First-principles data

Crystal, Space group, System, Functional, Remark, Result, experiment
Au2Ag, I4/mmm, "(001) surface, 18.4 Å film", DFT-HSE06, doubtful: it includes the strain energy of another functional's geometry, specific surface energy 0.9 J/m2, -
BaAg₂Zn₂, "I4/mmm, No. 139", "(100) surface plane, 7.1 Å film", WC, -, electron work function 2.9 eV, -
FeCu₄S₄, "I-42m, No. 121", "neutral V_{Fe}, 36-atom cell, from the pure elements", DFT-PBEsol, -, formation energy 0.9 eV, -
Ge3Si2, Imm2, "Sn substituting for Si (site 2 of 4), 1 in 20", SOGGA, -, calculated widest band gap in the vicinity of the Fermi level 0.225 eV; calculated HOMO-LUMO gap 0.225 eV, "Si0.4Ge0.6 (alloy, amorphous): optical gap = 1.41 eV (film, hydrogenated alloy)"
CsSnS₃, -, "(110) thin film, about 7 Å thick, with Se for the outermost S", DFT-HSE06, -, electron affinity 2.8 eV, -
Ca2AuGa, Fm-3m, -, MACE-MPA-0 (machine-learned potential), -, bulk modulus B_0 40 GPa, -
Ti3MoC4, R-3m, "(11-20) surface, 7.6 Å film", MACE-MPA-0 (machine-learned potential), -, specific surface energy 3.1 J/m2, -
Sr₂MgBi₂, "Cmc2₁, No. 36", "(100) surface plane, 7.3 Å film", DFT-r2SCAN, -, calculated bandgap energy 0.3 eV, -
Co₇Cu, "R-3m, No. 166", "Fe_{Co} (site 4 of 4), 3.57% Fe", DFT-r2SCAN, -, cell parameter a 2.482 Å; c lattice constant 49.14 Å; avg. dopant–NN distance (12 neighbors) 2.506 Å; ΔV_atom/V_atom 0.361 %, -
EuCd₂Sb₂, "P-3m1, No. 164", "neutral Cd_{Eu}, 30-atom cell", DFT-PBEsol, -, DOS within ~0.4 eV of E_F 1.253 states/eV per atom; spin polarisation in the vicinity of the Fermi level 91.34 %; total spin moment m_s of the cell 34.18 Bohr magnetons; highest spin moment of any atom 6.840 Bohr magnetons, -
CeCu2Si2, I4/mmm, "(100) surface, 6.0 Å film", DFT-PBEsol, -, DOS within ~0.2 eV of E_F 2.342 states/eV per atom, -
BaRh₂GeP, "I4mm, No. 107", "(100) surface plane, 8.0 Å film", DFT-PBEsol, -, calculated bandgap energy 0.0 eV, -
calcium silicon nitride, "I-42d, No. 122", "(110) surface plane, 7.4 Å film", DFT-HSE06, -, mean nearest-neighbour distance 1.865 Å; slab thickness d between the centres of the outermost atoms 6.264 Å; shortest nearest-neighbor distance 1.636 Å, -
CsMgTlCl₆, "P312, No. 149", "(11-20) surface plane, 13.3 Å film", DFT-r2SCAN, -, electron affinity 5.2 eV, -
ordered Mg₂Si₀.₂₅Sn₀.₇₅, "Pm-3m, No. 221", -, PET-OMat-S (machine-learned potential), -, shear modulus (VRH average) 26.33 GPa; isotropic Young's modulus in the Voigt–Reuss–Hill (VRH) scheme 65.83 GPa; elastic constant C11 76.91 GPa; elastic constant C12 27.43 GPa; elastic constant C44 27.44 GPa; Poisson's ratio (Voigt–Reuss–Hill average) 0.250, -
ordered ScSe₀.₂₅S₀.₇₅, "Cmmm, No. 65", "neutral V_{Se}, 32-atom cell, from the pure elements", PET-OMAD-S (machine-learned potential), -, formation energy 3.5 eV, -
hexagonal titanium diboride, -, "Pb_{Ti}, 25% Pb", DFT-HSE06, -, DOS within ~0.4 eV of E_F 0.192 states/eV per atom, -
TaNb₄V₂N₇, "P-6m2, No. 187", -, vdW-DF3-opt1, -, bulk modulus B_0 333 GPa, -
magnesium aluminium oxide, "I4₁/amd, No. 141", "Au_{Al}, 1 in 8", DFT-r2SCAN, -, substitution energy E_sub 10.0 eV, -
GaPbIO₆, "P312, No. 149", -, DFT-PBEsol, -, elastic constant C13 60.20 GPa; elastic constant C33 115.9 GPa; elastic constant C44 41.63 GPa; Poisson's ratio (Voigt–Reuss–Hill average) 0.309; aggregate compressional wave velocity V_P 4.938 km/s; aggregate shear-wave velocity V_S 2.595 km/s, -
Pt₂SnBi, "P-6m2, No. 187", "(11-20) surface plane, 4.2 Å film", DFT-HSE06, doubtful: it includes the strain energy of another functional's geometry, specific surface energy 0.6 J/m2, -
Mn₄AlFeCo₂C₈, "C2, No. 5", -, DFT-r2SCAN, -, net magnetization 0.4 μB/atom, -
Ta₂Mo₂SSe₆I, "Cm, No. 8", far pair, MS0, "doubtful: the average over energy may be far from the value at the Fermi level itself, and can even change the other way", DOS within ~0.4 eV of E_F 0.350 states/eV per atom, -
Sr₄Li₃AgTe₄F₄, "I-42m, No. 121", -, DFT-PBEsol, -, enthalpy of mixing ΔH_mix from the P4/nmm end members SrLiTeF and SrAgTeF -6.282 meV atom⁻¹, -